First-principles data

[LDA] rocksalt VC: N(E) within ~0.2 eV of E_F = 0.533 states/eV per atom, average v_F = 4.870 10⁵ m/s, G_H = 231.8 GPa, polycrystalline Young's modulus (Hill) = 566.3 GPa, c11 = 727.0 GPa, c12 = 145.1 GPa; vs measured: shear modulus = 157 GPa (298 K), Young's modulus = 422 GPa
[PBE] beta-TiPt: N(E) within ~0.2 eV of E_F = 1.470 states/eV per atom, average v_F = 3.779 10⁵ m/s, c11 = 153.3 GPa, c12 = 200.0 GPa, c44 = 49.88 GPa
[PBEsol] Ti3Co2NiSi3 (Amm2), [100] axis strained uniaxially by -3%: N(E) within ~0.2 eV of E_F = 0.846 states/eV per atom, strain energy E_s = 7.247 meV/atom, uniaxial stress (+ tensile, − compressive) = -5.178 GPa
[optB88-vdW] PtTe2 (P-3m1): N(E) within ~0.2 eV of E_F = 0.438 states/eV per atom, G_H = 28.14 GPa, polycrystalline Young's modulus (Hill) = 70.68 GPa, c11 = 139.8 GPa, c12 = 44.01 GPa, c13 = 29.27 GPa